According to rev-vdW-DF2, the band of the Ge-H stretch of GeH bonded to three Si (one mode per cell) at the reacting site before the step H* + H* → H2(g) (at neighbouring atoms of two dimers in one row (Si-H and Ge-H)) on otherwise adsorbate-free Si(001)(2×1) (2.4 nm² cell) has a wave number (harmonic) of 1990 cm^-1. At the r²SCAN level, a boron interstitial defect (B_i) in quartz (silicon(IV) oxide) [P3_221, #154] (charge -1, C1 symmetry, local vibrational mode: the highest of 2, mainly a stretch of O-B) (remark: its lab check passed, but had no case like this) shows a wave number within the harmonic approximation of 1462 cm^-1, a harmonic vibrational frequency with the defect's ¹¹B replaced by ¹⁰B of 1501 cm^-1 and a ¹⁸O-labelled mode wavenumber in the harmonic approximation (label replacing one ¹⁶O at 1.31 Å from the B of the defect) of 1428 cm^-1.